TlOCl (thallium(III) oxychloride) (space group Pmmn) by HSE06 => computed minimum vertical gap between the valence and conduction bands 2.20 eV
Mn7Fe2Sb8 (space group Cm) by r2SCAN => magnetization M 1.83 μ_B/atom